When a neutral Hf interstitial in Hf2Nb2C3 (P-1) (35-atom cell, from the pure elements) is calculated with r2SCAN, the formation energy is 6.8 eV.